Simulation summary

gaseous Ir(NH2)2⁺, triplet, cation of: diamidoiridium by ωB97X-D3(BJ) (remark: a ground state's spin is unsure) => distance from central Ir to ligand N 1.844 Å, N–Ir–N angle 129 °
gaseous Ir(Me-amd)2⁻, singlet, anion of: bis(N,N'-dimethylacetamidinato)iridium by ωB97X-D3(BJ) (remark: more diffuse functions might bind the anion more) => distance from central Ir to ligand N 2.093 Å, smallest angle subtended at iridium by two bonded nitrogen atoms 62 °, ∠(N–Ir–N)_max 180 °
gaseous Ir(iPr-amd), name: (N,N'-diisopropylacetamidinato)iridium by ωB97X-D3(BJ) => distance from central Ir to ligand N 1.985 Å, N–Ir–N angle 65 °
gas-phase protolysis Ir(C2H4)2Cp + N2H4 → Ir(NH2NH)(C2H4)2 + CpH by ωB97X-D3(BJ) => new Ir–N bond length in the first product 2.02 Å, Mayer bond order of the new Ir-N bond in the first product 1.30, net atomic charge of Ir in the first product by Hirshfeld partitioning 0.12 e, length of the newly formed H–C bond in the second product 1.11 Å, MBO of the newly formed H–C bond in product 2 0.92